Calculated properties

PBE0-D3(BJ)//ωB97X-D3(BJ) predicts that neutral loss of N2 on electron ionization of gaseous Ni(CO)2(N2) (products: Ni(CO)2⁺ + N2 + 2 e⁻) (remark: not checked against measurements; the double hybrid and the other functionals disagree) has a thermochemical threshold at 0 K of 8.14 eV.
r2SCAN meta-GGA gives a Zn atom (neighbours O at 1.93, 1.98, 2.02 and 2.04 Å; nearest metal Ga at 2.82 Å; 3.84 Å from the defect) at an O vacancy (charge +1; the missing O was bonded to 1 In and 2 Ga; nearest metals Ga at 1.6 Å, Ga at 2.8 Å, In at 2.8 Å, In at 2.9 Å and Zn at 3.2 Å) in amorphous In-Ga-Zn oxide (In:Ga:Zn = 1:2:1) (remark: a learned potential made the glass; this form is never the stable one in HSE06) a l = 0 component of the spin population in the atom's PAW augmentation sphere of 0.003 electrons, an atomic p spin population (PAW sphere) of 0.000 electrons and a l = 2 spin population in the atom's PAW augmentation sphere of 0.002 electrons.
harmonic transition-state theory on optB88-vdW//rev-vdW-DF2 gives scission of surface-bound CH3CH into surface-bound CH3 and CH on Mo(321) (remark: the same calculation in rev-vdW-DF2 missed its lab check on barriers) a log10 of the forward rate coefficient in s⁻¹ at 200 °C of 4.8, a log10 of the forward rate coefficient in s⁻¹ at 300 °C of 6.3, a log10 of the forward rate coefficient in s⁻¹ at 400 °C of 7.3 and a log10 of the reverse rate constant in s⁻¹ at 300 °C, per site at unit coverages of -2.7.
HSE06 hybrid DFT gives (Mg, Ta)-codoped t-ZrO2 (P42/nmc) with dopants on 3.12% and 6.25% of cation sites, respectively (stress-free, one quasi-random Zr29Ta2MgO64 cell) (remark: not checked against measurements) an ε_∞ (mean) of 4.72.
GGA-PBEsol gives Ge_{i} in cubic diamond (carbon) (in the lowest form on its migration path) (remark: the same calculation in r2SCAN missed its lab check) a relaxation volume of the defect with charge 0 of 21.0 Å3.
PBEsol on HSE06 geometries predicts that Pt_{Ga} in InGaZnO4 (IGZO) [P2/m] (Ga and Zn ordered in rows, charge 0, spin 1/2, about Cs symmetry) has a sum of Ga atomic spin populations of 0.01 electrons, a sum of In atomic spin populations of 0.01 electrons, a sum of O atomic spin populations of 0.41 electrons, a sum of Pt atomic spin populations of 0.51 electrons and a sum of Zn atomic spin populations of 0.06 electrons.
transition-state theory on RPBE with PBEsol's prefactor predicts that a single Cu adatom on Ir(1 ML, pseudomorphic)/Rh(111) (remark: not checked against measurements; the added element's arrangement is assumed) has a hopping rate per path in the easiest direction at 25 °C of 1.3e+10 s⁻¹ and a hopping rate per path in the easiest direction at 100 °C of 3.6e+10 s⁻¹.
transition-state theory on HSE06-D3(BJ)//r²SCAN+rVV10 predicts that the reaction Mo(CO)6 → MoC6O6(NH2)* (in which the surface's Si-N bond parts, with what it took from the surface in brackets) at a full inhibitor layer of butylamine (bound by BuNH2 → C4H11N*; 1.7 per nm²), less one molecule per cell, on a-Si3N4 with 4.3 NH2/nm² and 4.3 NH/nm² (1.16 nm² cell, gas at 10 Pa) (remark: not checked against measurements; its edge-sharing tetrahedra may be unusually reactive; one patch of a glass that a learned potential made; the slab has a lower form; with estimated vibrations) has a common logarithm of the forward reaction rate coefficient (per second, from the adsorbed state) at 250 °C of -1.3.
harmonic transition-state theory on rev-vdW-DF2 predicts that the bond-breaking step that turns adsorbed Al(C2H5)3F into adsorbed Al(C2H5)3 plus fluorine adatom on Al/Ir-terminated IrAl(110) (remark: this method missed its lab check on barriers; a bond is so stretched that an adsorbate may be little more than its pieces) has a log10 of the forward rate coefficient in s⁻¹ at 200 °C of -1.6, a log10 of the forward rate coefficient in s⁻¹ at 300 °C of 1.0, a log10 of the forward rate coefficient in s⁻¹ at 400 °C of 2.9 and a log10 of the reverse rate constant in s⁻¹ at 300 °C, per site at unit coverages of 3.7.
HSE06-D3(BJ)//r²SCAN+rVV10 gives tris(dimethylamino)(methyl)silane adsorbed on amorphous SiO2 with a methylated surface, used as a model of SiOCH, having 2.8 Si-CH3 and 1.4 OH per square nanometer (1.45 nm² cell) (remark: not checked against measurements; one patch of a glass that a learned potential made; the slab may have a lower form) an adsorption energy for molecular (undissociated) adsorption, negative if favourable of -0.95 eV.
PBEsol on HSE06 geometries gives the V_{Hf}-V_{O} complex in HfO2 (hafnium dioxide) [Pca2_1] (charge -3, spin 1/2, on the O site with 3 Hf at a mean 2.10 Å, about C1 symmetry, nucleus: O with 3 Hf at 2.05 to 2.16 Å, 2.11 Å from the atom with the most spin) (remark: the electron may be partly the host's own) an isotropic part of the ¹⁷O hyperfine tensor of -8.96 MHz, an anisotropic part b of the ¹⁷O hyperfine interaction (A∥ = a_iso + 2b) of -1.25 MHz, a ¹⁷O NQCC of 2.07 MHz and a spin density integrated over the atom's Voronoi cell of 0.035 electrons.
HSE06 hybrid DFT predicts that a-In-Ga-Zn-O (In:Ga:Zn = 1:1:2) containing an H_i defect (162-atom sample no. 6, Fermi level at the conduction band minimum, against ½H2) (remark: a learned potential made the glass; not checked against measurements) has a minimum formation energy among the sites for charge +1 of -1.05 eV and a formation energy of the charge -1 defect at its most stable site, with only hydrides counted in the -1 state of 0.51 eV.
ωB97M-V//ωB97X-D3(BJ) predicts that the reaction Y(OH)(g) + e⁻ → Y(g) + OH⁺(g) + 2e⁻ (remark: not checked against measurements; an atom's spin-orbit lowering may be too small) has a thermochemical threshold at 0 K of 18.55 eV.
TASK on r²SCAN+rVV10 geometries predicts that a ferroelectric o-phase (Pca21) Hf0.5Zr0.5O2 (111) layer between two grounded Ru (0001) contacts (6 cation planes thick, ordered alloy, hcp Ru strained to fit the film, abrupt single-domain model, polarization counted from cubic fluorite, with 1 O added for each outermost cation at its top interface, polarized toward the top interface) (remark: not checked against measurements) has an E_z in the film (+z along the out-of-plane polarization) of 6.0 MV/cm.
PBEsol on HSE06 geometries predicts that a vacancy of Ga in beta-Ga2O3 [C2/m] (charge -1, spin 1, on the Ga site with 4 O at a mean 1.84 Å, about C2h symmetry) has a sum of Ga atomic spin populations of -0.03 electrons and a sum of O atomic spin populations of 2.03 electrons.
binary-encounter-Bethe (BEB) theory on Hartree-Fock orbitals with an ωB97M-V threshold predicts that gaseous HfCl4(NMe3) (name: tetrachloro(trimethylamine)hafnium) (remark: not checked against measurements; Hartree-Fock's electronic state may differ from DFT's) has a k_ion (Maxwellian electrons, k_BT = 2 eV) of 3.6e-16 m³/s, a k_ion (Maxwellian electrons, k_BT = 3 eV) of 3.7e-15 m³/s, a k_ion (Maxwellian electrons, k_BT = 5 eV) of 2.9e-14 m³/s and a k_ion (Maxwellian electrons, k_BT = 10 eV) of 1.7e-13 m³/s.